Rb2SnAs2(010) slab (Ibam), top layer Rb, then As, from the bulk band edges / HSE06 / ionization potential (IP) 3.18 eV
Cu2ZnSiTe3S (Cm), interstitial H, in the growth that favours it most / r2SCAN with HSE06 band edges / formation energy in the +1 charge state with the Fermi level at the valence band maximum 1.41 eV / formation energy in the -1 charge state with the Fermi level at the valence band maximum 2.04 eV
breyite (CaSiO3) (P-1), interstitial O / HSE06 (remark: further charges may be stable) / trap level Et − Ev (2+/1+) 0.49 eV / trap depth Ec − Et (2+/1+) 6.11 eV / trap level Et − Ev (1+/0) 1.08 eV / trap depth Ec − Et (1+/0) 5.52 eV / trap level Et − Ev (0/2-) 3.11 eV / trap depth Ec − Et (0/2-) 3.50 eV
CaY2ZrO6 (R3), N-on-O substitution (N_O), Wyckoff position 9b at (0.01, 0.37, 0.78), most favourable chemical potential limit for the defect / r2SCAN with HSE06 band edges / E_form (EF at midgap) 1.44 eV
orthorhombic bismuth(III) sulfide, self-trapped hole polaron / r2SCAN+rVV10 (remark: no self-trapped carrier was found) / EST 0.00 eV
Y4Al2O9 (yttrium aluminum monoclinic) (P2_1/c), Al self-interstitial (Al_i) / r2SCAN with HSE06 band edges (remark: further charges may be stable) / luminescence band width at 300 K for capture of a hole by the defect with charge +1 0.76 eV
LaInS3 (Pnma), vacancy on the S sublattice (V_S), Wyckoff 4c, x = 0.35, y = 0.25, z = 0.51 / HSE06 (remark: further charges may be stable) / trap level Et − Ev (2+/0) 1.47 eV / trap depth Ec − Et (2+/0) 0.32 eV
Nb5Mn4P4(110) slab (I4/m), top layer half a layer of Nb, then Nb and P / r²SCAN / displacement of surface niobium atoms away from the middle of the slab -0.10 Å
ScGeSe(001) slab (P4/nmm), top layer Se, then Sc / r²SCAN / work function φ 5.68 eV
4H-SiC (P63mc), Sc on Si's site next to a vacancy of C / HSE06 / net spin magnetic moment ms at defect charge +1 0 Bohr magnetons / net spin magnetic moment ms at defect charge 0 1 Bohr magnetons / net spin magnetic moment ms at defect charge -2 1 Bohr magnetons
Sn0.743Sr0.257Te (Fm-3m), substitutionally disordered alloy / HSE06 / calculated energy gap 1.14 eV
silicon-I, B on a lattice site adjacent to interstitial Co (B_Si–Co_i) / HSE06 / net spin magnetic moment ms at defect charge 0 2 Bohr magnetons
Ni2Pt(100) slab (C2/m), top layer NiPt, then 2 Ni / r²SCAN / displacement of surface platinum atoms away from the middle of the slab -0.02 Å / displacement of surface nickel atoms away from the middle of the slab -0.07 Å
La2Pd2O5 (P4_2/m), vacancy on the O sublattice (V_O), site multiplicity 2, Wyckoff letter e, coordinates 0 0 0.25 / DD-RSH-CAM (remark: further charges may be stable) / trap level Et − Ev (2+/1+) 2.46 eV / trap depth Ec − Et (2+/1+) 1.31 eV
half-Heusler ZrRhSb, vacancy on the Zr sublattice (V_Zr) / HSE06 / trap level Et − Ev (2+/1+) 0.13 eV / trap depth Ec − Et (2+/1+) 1.41 eV / trap level Et − Ev (1+/0) 0.22 eV / trap depth Ec − Et (1+/0) 1.32 eV / trap level Et − Ev (0/1-) 0.30 eV / trap depth Ec − Et (0/1-) 1.24 eV
D03 triiron silicide(111) slab, top layer Fe, then Fe and Si / r²SCAN / work function φ 4.27 eV
jadeite (NaAlSi2O6), (100) face, top layer half a layer of NaAl, then O / r²SCAN / surface energy per unit area 1.11 J m⁻²
MgTi3Zn4 (Pmmm), (010) surface, ending in MgTiZn2 over Ti2Zn2 / r²SCAN / work function φ 4.07 eV
BaY4Si5O17 (P2_1/m), antisite Ba on the Y sublattice (Ba_Y), Wyck. 4f, x/a = 0.35, y/b = 0.66, z/c = 0.02 / r2SCAN with HSE06 band edges (remark: further charges may be stable) / ZPL energy for electron capture by the 0 charge state 4.89 eV / E_rel (e⁻ capture at q = 0) 1.32 eV / average phonon energy ⟨ħω⟩ for electron trapping at a defect of charge 0 73 meV / Huang–Rhys factor S (lower bound, electron capture, q = 0) 18.1 / classical energy barrier to non-radiative electron capture by the defect in charge state 0 2.41 eV / PL peak position for radiative electron capture by the 0 charge state 3.57 eV
ordered CaSe0.2S0.8 (C2/m), N-on-Se substitution (N_Se) / r2SCAN with HSE06 band edges / no. of unpaired e⁻ (charge +1) 2 / no. of unpaired e⁻ (charge 0) 1 / no. of unpaired e⁻ (charge -1) 0.00
Ba7Ca2Mn3Cr2O20 (C2/m), (001) surface, ending in O over half a plane of Ba and Cr, from the bulk band edges / r2SCAN+U / ionization potential (IP) 3.95 eV
CrH16C8O2Br2 (P-1), (010) surface, ending in half a plane of H over half a plane of H and HC / r2SCAN+rVV10 / local moment on the chromium atoms nearest the surface 3.13 Bohr magnetons
Ca3Zn3Te2O12 garnet, Sb-on-Te substitution (Sb_Te) / HSE06 (remark: further charges may be stable) / trap level Et − Ev (1+/0) 0.37 eV / trap depth Ec − Et (1+/0) 3.86 eV / trap level Et − Ev (0/1-) 0.78 eV / trap depth Ec − Et (0/1-) 3.45 eV
K3MnCrO8 (R3m), O self-interstitial (O_i) / r2SCAN with HSE06 band edges / ZPL energy for electron capture by the +1 charge state 1.16 eV / E_rel (e⁻ capture at q = +1) 0.73 eV / average phonon energy ⟨ħω⟩ for electron trapping at a defect of charge +1 82 meV / Huang–Rhys factor S (lower bound, electron capture, q = +1) 8.9 / classical energy barrier to non-radiative electron capture by the defect in charge state +1 0.07 eV